First-principles data

* FeWO3F3 [R3]: r2SCAN enthalpy of formation -2.45 eV atom⁻¹